Computed values

At the HSE06 hybrid DFT level, an As vacancy near the Al$_{2}$O$_{3}$/Ga-terminated GaAs(001) interface (interface 1, upper (001) surface of GaAs, cation-terminated, adjoining Al$_{2}$O$_{3}$: site 4.7 Å within GaAs, bonded to 4 Ga) (remark: one site in one model; the defect moves or rebonds away from this site; this method missed its lab check) shows an E$_{t}$ − E$_{v}$ (-1/-3), GaAs of 0.92 eV, a distance below the GaAs CBM of the Fermi level at which charge states -1 and -3 have equal formation energy of 0.33 eV, an E$_{t}$ − E$_{v}$ (-1/-3), a-Al$_{2}$O$_{3}$ of 3.66 eV and an E$_{CBM}$(a-Al$_{2}$O$_{3}$) − ε(-1/-3) of 1.77 eV.